DFT (r2SCAN) gives a (001)-oriented surface of Sc<sub>2</sub>CaF<sub>8</sub> [#121] a surface energy γ of 0.7 J m⁻².
DFT (r2SCAN) predicts that the (001) surface of Sc2Ti3Si4 [P21/c] has a surface energy γ of 2.0 J m⁻².
DFT (r2SCAN) gives a (01-18)-oriented surface of MgCa<sub>3</sub>Te<sub>4</sub> [#166] a surface energy γ of 0.3 J m⁻².
DFT (r2SCAN) gives a (20-1)-oriented surface of Au<sub>2</sub>Ni<sub>4</sub>Si<sub>7</sub> [#12] (spin polarization neglected) a surface energy γ of 1.5 J m⁻².
DFT (r2SCAN) predicts that the (10-13) surface of SrBe3O4 [P-62c] has a surface energy γ of 1.4 J m⁻².
DFT (r2SCAN) predicts that a (010)-oriented surface of Pb<sub>2</sub>Na<sub>13</sub> [#2] has a surface energy γ of 0.3 J m⁻².
r2SCAN+rVV10 gives the (1 1 0) face of Sn2CdBeP4 [No. 82] a surface energy γ of 0.9 J m⁻².
DFT (r2SCAN) gives a (331)-oriented surface of CrCu<sub>6</sub>O<sub>8</sub> [#225] (remark: may be polar) a surface energy γ of 1.0 J m⁻².